Computed values

amorphous InGaZnO4 with one O atom replaced by Cl, parent site O, CN = 3: Zn (1.96 Å), In (2.03 Å), In (2.08 Å) by HSE06 (relaxed in HSE06) (remark: a learned potential made the glass; not checked against measurements; one site in one model) -> energy of the oxygen vacancy filling reaction with half a molecule of Cl2 (defect charge 0 unfilled and +1 filled, Fermi level at the conduction band minimum, negative if favoured) -1.59 eV, energy of the oxygen vacancy filling reaction with half a molecule of Cl2 (defect charge +2 unfilled and +1 filled, Fermi level at the conduction band minimum, negative if favoured) -1.78 eV